Simulation summary

* gaseous Ru(NH3)⁺, quartet, cation of: ammineruthenium: ωB97X-D3(BJ) zero-point energy correction 1.052 eV, harmonic wavenumber of the lowest-frequency vibration 380 cm⁻¹, maximum harmonic vibrational wavenumber 3565 cm⁻¹
* gaseous LaBr2(NH2), name: amidodibromolanthanum: ωB97X-D3(BJ) zero-point energy correction 0.689 eV, harmonic wavenumber of the lowest-frequency vibration 16 cm⁻¹, maximum harmonic vibrational wavenumber 3614 cm⁻¹
* gaseous InMe(OtBu), name: (tert-butoxo)(methyl)indium: ωB97X-D3(BJ) zero-point energy correction 4.368 eV
* gaseous RuOBr4⁺, doublet, rearranged, cation of: tetrabromooxoruthenium: ωB97X-D3(BJ) zero-point energy correction 0.187 eV, harmonic wavenumber of the lowest-frequency vibration 30 cm⁻¹, maximum harmonic vibrational wavenumber 1085 cm⁻¹